DFT results

Si(100)-(2×1) with coadsorbed OH and H (one pair per dimer, all OH along one edge of the dimer row), band of the Si-O stretch of OH bonded to Si (mixed with the motion of the slab's own bonds; 4 modes per cell), 1.2 nm² cell | GGA-PBEsol (remark: not checked against measurements) | out-of-plane IR intensity per cell: 250 km/mol
α-cristobalite SiO$_2$(101) surface with 4.9 single silanol groups per nm², band of the O-H stretch of weakly hydrogen-bonded OH bonded to Si (one mode per cell) at the reacting site before the step O-SiMe3* + ZrCp(NMe2)3 → O-Zr(C5H5)(NMe2)2* + SiMe3(NMe2) (earlier: SiMe3(NMe2) binds at O-H and loses NMe2 as HNMe2), 1.6 nm² cell | rev-vdW-DF2 (remark: not checked against measurements) | out-of-plane IR intensity per cell: 16 km/mol